- RhPtAl$_2$ (I4/mmm, #139): r2SCAN meta-GGA (remark: metallic, and in good metals electrons carry most of the heat) Pugh ratio (K/G) 2.22, longitudinal acoustic velocity 5.65 km s⁻¹, speed of sound (transverse waves) 3.00 km s⁻¹, mean sound speed 3.35 km s⁻¹, characteristic Debye temperature Θ 416 K, theoretical minimum κ$_L$ 1.1 W/(m K)
- C$_8$H$_{12}$Li$_2$N$_2$O$_{13}$ (P2$_1$/m, #11): r2SCAN+rVV10 energy spacing of the two uppermost valence bands 0.00 eV
- Ag$_2$Au$_3$In$_2$ (C2/m, #12): r2SCAN meta-GGA intraband plasma frequency 7.59 eV, √⟨v_F²⟩ 12.0 ×10⁵ m/s, electrical resistivity times electron MFP 10.6 ×10⁻¹⁶ Ω m², lowest free-carrier plasma energy 7.29 eV, largest intraband plasma frequency 7.73 eV, electrical resistivity times electron mean free path (ρ·λ) for transport along the best axis 9.94 ×10⁻¹⁶ Ω m²
- Rb$_2$Ni$_3$F$_8$ (C2/m, #12): r2SCAN+U total magnetic moment per atom 0.46 μB/atom
- SrPd$_2$CuGa$_4$ (R$\bar{3}$m, #166): r2SCAN meta-GGA Pd quadrupolar coupling constant C$_Q$ (absolute value) 25.6 MHz, highest pure quadrupole resonance frequency of palladium 7.69 MHz, zz component of the Cu electric-field-gradient tensor in its principal axis system -0.96 ×10²¹ V/m², η of the EFG at Cu 0.00, Cu quadrupolar coupling constant C$_Q$ (absolute value) 5.13 MHz, highest pure quadrupole resonance frequency of copper 2.57 MHz
- ScCoAl2 (Pnma): r2SCAN meta-GGA average volume of scandium atoms by Bader partitioning 11.5 Å^3, average volume of cobalt atoms by Bader partitioning 28.2 Å^3, average volume of aluminum atoms by Bader partitioning 11.4 Å^3
- Mg$_2$BN$_2$Br (C2/c, #15): r2SCAN meta-GGA electron effective mass m* 0.36 m0
- MgPd$_3$Au$_2$ (Cmmm, #65): r2SCAN meta-GGA L* (CIELAB colour) 80, CIE a* 1, CIELAB b* 4, C*$_{ab}$ 4
- BaCo$_2$Ga$_3$Al$_6$ (P6/mmm, #191): r2SCAN meta-GGA hyperbolic window width 0.10 eV, average interband ε₂ between 800 and 2500 nm 19
- BaCaCuSi3 (barium calcium copper silicide) (Fmmm, #69): r2SCAN meta-GGA intraband plasma frequency 1.49 eV, √⟨v_F²⟩ 3.44 ×10⁵ m/s, electrical resistivity times electron MFP 81.5 ×10⁻¹⁶ Ω m², lowest free-carrier plasma energy 0.96 eV, largest intraband plasma frequency 2.12 eV, electrical resistivity times electron mean free path (ρ·λ) for transport along the best axis 42.4 ×10⁻¹⁶ Ω m²
- AgCrNpO$_6$ (P$\bar{3}$1c, #163): r2SCAN meta-GGA average volume per atom 12.5 Å^3/atom
- W$_4$PCl$_{11}$ (P1, #1): r2SCAN+U+rVV10 hull distance 94 meV atom⁻¹, calculated density 4.82 g/cm3
- CePd6Bi (P4/mmm): r2SCAN meta-GGA ε$_2$ at 0.5 eV excluding the intraband (Drude) term 55, ε$_2$ at 0.75 eV excluding the intraband (Drude) term 55, ε$_2$ at 1 eV excluding the intraband (Drude) term 41, ε$_2$ at 1.25 eV excluding the intraband (Drude) term 29, ε$_2$ at 1.5 eV excluding the intraband (Drude) term 22, ε$_2$ at 2 eV excluding the intraband (Drude) term 20
- MgRhSn (F$\bar{4}$3m, #216): r2SCAN meta-GGA formation energy per atom -0.47 eV/atom
- C$_{20}$H$_{13}$Br$_2$P (P$\bar{1}$, #2): r2SCAN+rVV10 occupation n_2p per C atom 3.1, occupation n_1s per H atom 0.7, DOS-weighted average of E − E$_{VBM}$ over occupied H 1s states -5.79 eV, occupation n_3p per P atom 2.9, occupation n_4p per Br atom 5.1, DOS-weighted average of E − E$_{VBM}$ over occupied Br 4p states -2.61 eV
- SrCoO$_3$ (Cmc2$_1$, #36): r2SCAN+U DOS(E$_F$) 0.099 per eV per atom